compound & space group & system & method & result \\
\hline
NSeSn2Sr6 & Fm-3m & - & r2SCAN+rVV10 & electron occupation of the 5s subshell per tin atom 1.8; band center ε_5s − EF of occupied Sn states -6.03 eV; electron occupation of the 5p subshell per tin atom 4.1; band center ε_5p − EF of occupied Sn states -0.57 eV; electron occupation of the 2p subshell per nitrogen atom 4.9; band center ε_2p − EF of occupied N states -1.62 eV \\
silver tetrachloropalladate(II) (Ag2PdCl4) & Cmce & - & r²SCAN & effective electron mass in the a direction 3.3 m₀; electron effective mass along c 3.7 m₀; b-axis electron effective mass 4.0 m₀ \\
Co2In2Ir2MnTi & P-4m2 & - & r²SCAN & CIELAB lightness L* 78; a* value 0.00; color parameter b* -1; chroma (C*ab) 1 \\
GeIrSe & P21/c & recoil-free γ-ray resonance absorption by iridium-193 & r²SCAN & Ir isomer shift relative to Ir metal -0.58 mm/s \\
ZrCuZn5 & P4/mmm & - & r²SCAN & zirconium 4d density of states at the Fermi energy per eV per zirconium atom 1.30; copper 3d density of states at the Fermi energy per eV per copper atom 0.079; zinc 3d density of states at the Fermi energy per eV per zinc atom 0.011 \\
NaPtRhO4 & Imma & - & HSE & calculated direct gap Eg^dir 2.88 eV; calculated SOC-corrected band gap 2.90 eV; calculated minimum direct band gap with spin-orbit coupling 2.90 eV \\
Al2ScY2 & Immm & - & r²SCAN & real part of the dielectric constant at a wavelength of 633 nm -5.1; Im(ε) at 633 nm 14 \\
Hf3Zn2 & P4/mmm & - & r²SCAN & Im ε_inter at ħω = 0.5 eV 40; Im ε_inter at ħω = 0.75 eV 40; Im ε_inter at ħω = 1 eV 41; Im ε_inter at ħω = 1.25 eV 26; Im ε_inter at ħω = 1.5 eV 23; Im ε_inter at ħω = 2 eV 23 \\